NaCl-type SnAs, (001)-oriented surface, 8.6-Å-thick slab / SevenNet-0 (machine-learned potential) / surface formation energy: 0.21 J m⁻²
Fe3Ni2 [C2/m], (100) surface, 11.3 Å film / DFT-PBEsol / density of states within about 0.2 eV of the Fermi energy: 1.028 states/eV per atom / maximum atom-resolved spin moment: 2.603 μB